| formula | symmetry | case | theory | remark | result |
|---|---|---|---|---|---|
| the reaction Ir(hfac)(CO)2* → Ir(hfac)(CO)* + CO* on Ir(211) precovered with 5.5 CH3 per nm² | - | 1.82 nm² cell, hfac: hexafluoroacetylacetonate | rev-vdW-DF2 | this method missed its lab check on clean surfaces' barriers; the saddle has no imaginary mode on a rigid slab | activation barrier from the adsorbed reactant 0.00 eV; energy of the transition state relative to the gas-phase reactant -2.65 eV; energy of the transition state less that on the clean surface, both relative to the gas 1.53 eV |
| bare GaAs(110) | - | reaction ZnEt2 → ZnEt* + Et* (dissociative adsorption), 1.35 nm² cell | r2SCAN+rVV10 | - | length of the new Zn-As bond in the product 2.35 Å; length of the new C-Ga bond in the product 1.99 Å |
| cubic Y2O3 | Ia-3 | Ti on Y's site, on the Y site with 6 O neighbours at a mean 2.28 Å, net spin 0 μB at charge +1 and 1 μB at charge 0 | DFT-HSE06 | such values missed their lab check | relaxation energy (charge +1, from the geometry of charge 0) 1.25 eV; Huang Rhys factor (charge +1, from the geometry of charge 0) 20; effective phonon energy (charge +1, along the +1/0 configuration coordinate) 58 meV; relaxation energy (charge 0, from the geometry of charge +1) 1.26 eV; Huang Rhys factor (charge 0, from the geometry of charge +1) 22; effective phonon energy (charge 0, along the +1/0 configuration coordinate) 54 meV |
| amorphous In-Ga-Zn oxide (In:Ga:Zn = 1:4:1) | - | O atom (bonded to 1 In and 2 Ga; 2.59 Å from the defect) at an O vacancy holding one H (charge -1; as H on metal; the missing O was bonded to 1 In and 3 Ga; nearest metals Ga at 1.8 Å, Ga at 2.0 Å, In at 2.5 Å, Ga at 2.5 Å and Ga at 3.1 Å) | DFT-r2SCAN | not checked against measurements; a learned potential made the glass; metals trap two of the electrons, and in HSE06 such forms are almost never as stable as charge +1; without the cell's charged background, about 0.2 eV higher per unit of positive charge; with the core hole its sign may differ | initial-state O 1s binding-energy shift (relative to its element's mean in the defect-free film) 0.01 eV; initial-state O 1s binding-energy shift (relative to the same atom without the defect) 0.02 eV |
| reaction PtF6* + H* → PtF5* + HF* on Si-terminated PtSi(011) (axes b < a < c) precovered with 2.5 H per nm² | - | slab area 1.58 × 10⁻¹⁴ cm² per cell | RPBE//rev-vdW-DF2 | it may split as it lands; a lower path, on which other bonds change too, may exist; the path may rise further; only an estimate, as no saddle converged; further bonds break past the saddle | activation barrier from the separately adsorbed reactants 1.14 eV |
| 4H-CSi | - | Si_{C}-Mg_{Si} associate, on the quasi-cubic site of C and the quasi-cubic site of Si, net spin 1 μB at charge +3 and 2 μB at charge +2 | DD-r2SCAN | it has rearranged away from the named sites; one charge is never the lowest (negative U); such values missed their lab check | vertical emission energy if radiative (electron capture at charge +3) 1.44 eV; vertical photoionization energy (electron release from charge +2) 2.67 eV; vertical emission energy if radiative (hole capture at charge +2) 0.83 eV; vertical photoionization energy (hole release from charge +3) 2.06 eV |
| rhombohedral LaAlO3 | R-3c | Mn on Al's site, in its lowest form at each charge | DFT-r2SCAN | rough, as the host's stress is far from linear; the supercell may bias an open shell's anisotropy; not checked against measurements | lowest principal value of the elastic dipole (positive if it expands the crystal) (charge +1, Fermi level at the valence band top) 1.0 eV; middle principal value of the elastic dipole (positive if it expands the crystal) (charge +1, Fermi level at the valence band top) 1.5 eV; highest principal value of the elastic dipole (positive if it expands the crystal) (charge +1, Fermi level at the valence band top) 1.5 eV |
| bare Cu(100) substrate | - | ordered monolayer of the amine C6H7N (R-NH2 → RNH2*, R = phenyl), packing density 5.26 molecules/nm², 2 per supercell | BEEF-vdW on rev-vdW-DF2 geometries | not checked against measurements | work function of the uncoated surface 4.74 eV |
| RuSi | Pm-3m | free-standing 3.06 nm thick (100) film, 21 atomic layers, both faces Si-terminated, 300 K, current along [011] | RPBE on rescaled r2SCAN geometries | not checked against measurements | ballistic conductance per width (Fermi level shifted by -0.2 eV) 21.0 G₀/nm; ballistic conductance per width (Fermi level shifted by -0.1 eV) 20.2 G₀/nm; ballistic conductance per width (Fermi level shifted by +0.1 eV) 18.1 G₀/nm; ballistic conductance per width (Fermi level shifted by +0.2 eV) 18.3 G₀/nm |
| amorphous In-Zn oxide (In:Zn = 5:1) | - | In atom (bonded to 5 O; to 6 O without the defect; 2.29 Å from the defect) at an O vacancy (charge +2; the missing O was bonded to 3 In; nearest metals In at 2.3 Å, In at 2.4 Å, In at 2.4 Å, In at 3.2 Å and In at 3.5 Å) | HSE06 on r2SCAN geometries | such values missed their lab check, which had only other elements; a learned potential made the glass | quadrupole coupling C_Q of ¹¹⁵In 325 MHz |
| ordered Mg₀.₅Zn₀.₅Se | P4̄m2, #115 | Nb_{Mg}, alloy with ordered site occupancies | r2SCAN+rVV10 with HSE06 band edges | less sure for a partly filled d or f shell; a charge may not be stable; an unsure finite-size correction; the host's gap may be too narrow | transition level above valence band (+3/+2) 0.28 eV; transition level below conduction band (+3/+2) 2.67 eV |
| a-Ga-Zn-O (cation ratio Ga:Zn = 5:1) | - | Ga atom (bonded to 5 O at 1.88 to 2.03 Å), quenched, defect-free, sample ID 8 | LAK on r2SCAN geometries | such values missed their lab check; a learned potential made the glass | quadrupole coupling C_Q of ⁷¹Ga 7.5 MHz |
| HCl-induced Zr–O bond scission in Zr(OSiH₃)₂(OH)-OSiH₃ (a cluster representing zirconium silicate) in water | - | 3 additional explicit water molecules, 1 M preassociated etchant, incoming ligand binds to the metal first | PBE0-D3(BJ)/SMD//B3LYP-D4 | this method missed its lab check; includes the metal's uptake of water; the metal may hold too few waters; forms with a further bridge, which can be much lower, were left out | Gibbs energy of the product complex relative to the separated reactants (25 °C) -28.0 kJ/mol |
| CH3CH(CH3)OH adsorbed on Mo(110) precovered with 10.7 CO per nm² | - | 1.12 nm² cell | optB88-vdW//rev-vdW-DF2 | the same calculation in rev-vdW-DF2 missed its lab check on clean surfaces; it binds differently on the clean surface | change in adsorption energy from the clean surface (positive if weaker) 0.72 eV |
| monoclinic HfO2 | P21/c | Sc on Hf's site next to W on Hf's site, charge -1, spin 1, about C1 symmetry, nucleus: O with 1 W at 1.99 Å, 1 Hf at 2.03 Å and 1 Sc at 2.17 Å, 1.99 Å from the atom with the most spin | r2SCAN on HSE06 geometries | - | quadrupole coupling eQVzz/h of ¹⁷O -2.25 MHz; net spin on the atom (in its Voronoi cell) 0.064 electrons |
| Li substituting for Ti in amorphous TiB₂ | - | mean across local environments, one per site | RPBE on r2SCAN geometries | not checked against measurements; a learned potential made the glass; other atoms move most in some hops; some hops end in hardly any well; sites were chosen for an easy hop of the host's atom | barrier to hop into a neighbouring Ti vacancy 0.56 eV; activation energy of the vacancy hop relative to Ti's own (barrier difference less binding) -1.11 eV |